| Crystal | Space group | Case | Functional | Remark | Result |
|---|---|---|---|---|---|
| reaction Zr(CH3O)(MeCp)2(CH3)* → Zr(CH3O)(MeCp)2* + CH3* on Al-terminated D023-ZrAl3(110) | - | - | harmonic transition-state theory on optB88-vdW//rev-vdW-DF2 | the same calculation in rev-vdW-DF2 missed its lab check on barriers | log₁₀ of the forward rate constant k_f (s⁻¹) at 200 °C 8.3; log₁₀ of the forward rate constant k_f (s⁻¹) at 300 °C 9.2; log₁₀ of the forward rate constant k_f (s⁻¹) at 400 °C 9.8; log10 of the backward rate constant in site⁻¹ s⁻¹ at 300 °C and unit coverages 1.4; log10 γ at 300 °C, γ = reaction probability per gas-surface collision 0.0 |
| cubic AsB | - | Sc_B, in its lowest form at each charge | HSE06 | not checked against measurements | algebraically smallest eigenvalue of P_ij, the elastic dipole tensor, in the 0 charge state (positive if the crystal expands) 0.9 eV; P_2 (q = 0), elastic dipole tensor eigenvalue with P_1 ≤ P_2 ≤ P_3 (positive for expansion) 24.6 eV; elastic dipole tensor, max. principal value (q = 0, > 0 for expansion) 24.6 eV |
| shorted capacitor of tetragonal (P4mm) PbTiO₃ (001) on SrO-ended SrRuO₃(001) and under SrO-ended SrVO₃(001) | - | 17 cation planes thick, ending in TiO2, cubic perovskite SrRuO3 and cubic perovskite SrVO3 strained to fit the film, abrupt single-domain model, polarized away from the top interface, at the interface that the polarization points away from | r2SCAN+rVV10 | not checked against measurements | area-normalised count of contacts from film titanium to electrode strontium 26.6 per nm²; minimum distance between Ti in the film and Sr in the electrode 3.38 Å; average Ti–Sr contact length (Ti in the film, Sr in the electrode) 3.38 Å; area-normalised count of contacts from film lead to electrode strontium 6.6 per nm²; minimum distance between Pb in the film and Sr in the electrode 4.07 Å; average Pb–Sr contact length (Pb in the film, Sr in the electrode) 4.07 Å |
| an extra Ir atom in amorphous SiOCN with 11% H | - | charge +2, mean over cells' lowest sites | r2SCAN | the glass is a bond-switching model | atoms-in-molecules (AIM) charge on Ir -0.23 e; spin moment of the whole cell (N↑ − N↓) 1 μB |
| wurtzite Al₀.₆₇Sc₀.₃₃N(0001) capacitor with short-circuited Mo(110) electrodes | - | 8 cation planes thick, ordered alloy with zigzag chains of the rarer cation, bcc Mo strained to fit the film, abrupt single-domain model, with W in place of the metal of the electrode's first plane at its top interface, polarized toward the top interface | TASK on r2SCAN+rVV10 geometries | not checked against measurements | out-of-plane electric field in the film (negative when opposite to the polarization) 2.6 MV/cm |
| (1̄11) facet of monoclinic ZrO₂ hydroxylated to 4.5 bridging OH sites per nm² | - | band of the Zr-O stretch of O bonded to Mo and Zr (mixed with the antisymmetric Zr-O stretch of O bonded to Mo and three Zr; Mo-O stretch of O bonded to Mo and three Zr; one mode per cell) at the reacting site after the step O-H* + MoO2Cl2 → O-MoO2Cl* + HCl, 1.3 nm² cell | PBEsol | not checked against measurements; the product may have lower forms; less sure, as it couples to atoms that were held | out-of-plane IR intensity per cell 9.5 km/mol |
| thermal ALD of NiAl on Al/Ni-terminated NiAl(110) from Ni(iPr-amd)2, then AlCl3, then H2 | - | doses: 10 Pa for 2 s then 100 Pa for 10 s then 100 Pa for 10 s, with 5 s purges, iPr-amd: N,N'-diisopropylacetamidinate | a mean-field microkinetic model on rev-vdW-DF2 (worse than guessing on published processes) | this model missed its lab check; the precursor already loosens a ligand as it lands; the model has no sink for the precursor's carbon, so any that stays limits growth; self-limited growth, off the film's composition | net Al atom uptake per ALD cycle at 400 °C 1.2 atoms/nm²; net Ni atom uptake per ALD cycle at 400 °C 3.6 atoms/nm² |
| decomposition of CH₃OH* to CH₂OH* + H* over Mo(321) in the presence of coadsorbed cyclopentadienyl (Cp) at 2.4 nm⁻² | - | 1.67 nm² cell | harmonic transition-state theory on rev-vdW-DF2 | this method missed its lab check on clean surfaces' barriers; the layer has a lower arrangement that the search missed; any barrier to entering the layer is left out | log10(s_r) at 300 °C, with s_r the reactive sticking coefficient without blocking by the layer -4.5 |
| wurtzite GaN alloyed with Li and Si at 2.08% and 4.17% of the cation sites, respectively | - | stress-free, one quasi-random Ga45Si2LiN48 cell, lowest unconstrained path found for polarization reversal in 48 formula units | r2SCAN | not checked against measurements | ferroelectric switching barrier 109.5 meV per formula unit |
| am-HfO₂ with a surface OH concentration of 6.7 per nm² | - | surface O atom (bonded to 2 Hf, and to S of the adsorbate; accepting an H bond from O; 2.1 Å below the adsorbate-free surface's top heavy atom) beside adsorbed atomic S, coverage 0.84 per nm² | HSE06 ΔSCF on r2SCAN+rVV10 geometries | its lab check passed, but had no case like this; one small patch, and a learned potential made the glass; a bond of the surface opens | O 1s BE (vs. E_vac of the adsorbate-free surface, one-point calibration to experiment) 536.02 eV; O 1s core-level shift with respect to the substrate line 1.68 eV |
| amorphous Si₄₀O₇₀ cell representing SiOₓ at x = 1.75 | - | reaction Si-Si + HCl → Si-Cl + H-Si of one molecule with one Si-Si bond, lowest found in a search over such bonds | PBE0-D3(BJ) on r2SCAN+rVV10 geometries | barely checked against measurements; the glass is a bond-switching model; probably about 0.2 eV too low, to judge by coupled cluster on molecules | ΔE‡ (relative to the separated gas molecule and glass) 1.10 eV |
| a 2-atom Mn cluster on bare θ-TaN(0001), ending in Ta | - | lowest form found, unreacted with the surface | RPBE | the same calculation in r2SCAN+rVV10 missed its lab check; its magnetic state differs between methods | −E_form per atom of the adsorbed cluster, relative to isolated adatoms (positive = stable) -0.07 eV; ΔE for detaching one adatom to infinite separation on the surface -0.15 eV; cluster binding energy per atom with respect to atoms in vacuum (> 0 if bound) 2.94 eV |
| amorphous In-Ga-O with In:Ga = 1:2 | - | O atom (bonded to 3 Ga; 2.67 Å from the defect) at interstitial H (charge -1; as H on metal; nearest metals Ga at 1.5 Å, Ga at 2.5 Å, Ga at 3.0 Å, Ga at 3.1 Å and Ga at 3.3 Å) | HSE06 on r2SCAN geometries | such values missed their lab check; a learned potential made the glass; usually not the lowest form at this charge | nuclear quadrupole coupling constant C_Q of ¹⁷O 5.61 MHz |
| GaAs(110), with one OH on each top Ga and one H on each top As | - | gain peak (mostly the O-H stretch of weakly hydrogen-bonded OH bonded to Ga) in the infrared difference spectrum (after less before, reacting groups only, field normal to the surface, 20 cm-1 line width) of the step O-H* + MoO2Cl2 → O-MoO2Cl* + HCl, 1.4 nm² cell | r2SCAN+rVV10 | not checked against measurements; the product may have lower forms | IR intensity gained per cell (single-line equivalent at equal height) 4.3 km/mol |
| InGaZnO4 | - | recoiling O atom, layered, Ga/Zn-ordered structure, axes b < a < c, bonded to 2 Ga and 2 Zn, 182-atom cell at 0 K, kicked about 3° off [-100], 58° from pointing at a bonded neighbour, on a line that passes 0.5 Å from the Ga atom 3.9 Å ahead | r2SCAN molecular dynamics | not checked against measurements | total formation energy of the relaxed defects left by a recoil of 24.8 eV 5.11 eV |
| rhombohedral LaAlO3 | R-3c | Si on Al's site next to interstitial H, charge 0 | r2SCAN | - | Q_Al (Bader, single atom at r = 4.2 Å from the defect centre) 2.52 e; Q_La (Bader, single atom at r = 5.1 Å from the defect centre) 2.13 e |
| reaction Ru(MeCp)2* → Ru(cyclo[C(CH2)CHCHCHCH])(MeCp)* + H* on Ru(0001) precovered with 10.1 H per nm² | - | 1.59 nm² cell | optB88-vdW//rev-vdW-DF2 | the same calculation in rev-vdW-DF2 missed its lab check on clean surfaces' barriers; the search may have missed a lower arrangement of the layer; any barrier to entering the layer is left out | apparent activation energy relative to the gas-phase reactant -0.45 eV |
| reaction HF* → F* + H* on Si-terminated MnP-type RhSi(011) (axes b < a < c) precovered with 10.1 F per nm² | - | 1.58 nm² cell | harmonic transition-state theory on r2SCAN+rVV10//rev-vdW-DF2 | the same calculation in rev-vdW-DF2 missed its lab check on clean surfaces' barriers; the surface itself rearranges; the layer rearranges into a lower form than its reference; the layer has a lower arrangement that the search missed; counts from the reactant's rearranged layer; the top may be too high, as its layer is in a higher form than the reactant's; may include a further rebuilding of the surface | log₁₀ of the forward rate constant k_f (s⁻¹) at 200 °C 8.7; log₁₀ of the forward rate constant k_f (s⁻¹) at 300 °C 9.4; log₁₀ of the forward rate constant k_f (s⁻¹) at 400 °C 9.8 |
| amorphous In-Zn oxide (In:Zn = 1:5) | - | O atom (bonded to 1 In and 3 Zn; 3.19 Å from the defect) at an O vacancy holding one H (charge +1; as H on metal; the missing O was bonded to 1 In and 3 Zn; nearest metals Zn at 2.1 Å, Zn at 2.2 Å, Zn at 2.4 Å, In at 2.4 Å and Zn at 3.1 Å) | LAK on r2SCAN geometries | such values missed their lab check; a learned potential made the glass; the sign means little, as η is near 1 | nuclear quadrupole coupling constant C_Q of ¹⁷O 1.69 MHz |
| GaAlAs₂:Zn (P-4m2, [Zn] = 6.8×10²⁰ cm⁻³, 6.25% of Ga sites) | - | ordered alloy, periodic array of neutral dopants, at the undoped r2SCAN lattice, no spin-orbit coupling | TASK on r2SCAN geometries | the same calculation in HSE06 missed its lab check | hole optical effective mass 0.489 m₀; unscreened plasma frequency 1.39 eV |
| Cd-substituted wurtzite ZnS (4.17% cation-site substitution) | - | stress-free, one quasi-random Zn46Cd2S48 cell | r2SCAN+rVV10 | not checked against measurements | piezoelectric coupling coefficient k_t^2 0.4 % |
| PbTe | Fm3̄m | decohesion between adjacent (110) planes, cut between atomic planes 2.31 Å apart, with Pb and Te outermost on both sides | PBEsol on rescaled r2SCAN geometries | not checked against measurements; may depend on the slab's thickness | work of cleavage into two relaxed (1×1) surfaces 0.882 J m-2 |
| the reaction SiClI2* → SiClI* + I* on Ni/Si-terminated NiSi(010) (axes b < a < c) | - | - | RPBE//rev-vdW-DF2 | the barrier may be too low, as DFT didn't follow the whole path | activation energy from the adsorbed reactant 0.43 eV |
| amorphous Ga-Zn oxide (Ga:Zn = 5:1) | - | O atom (bonded to 3 Ga; 3.03 Å from the defect) at interstitial H (charge -1; as a hydroxyl; nearest metals Zn at 2.5 Å, Ga at 2.5 Å, Ga at 2.6 Å, Ga at 2.6 Å and Ga at 2.8 Å) | r2SCAN | such values missed their lab check; a learned potential made the glass; metals trap two of the electrons | nuclear quadrupole coupling constant C_Q of ¹⁷O 4.80 MHz; η (EFG) 0.52 |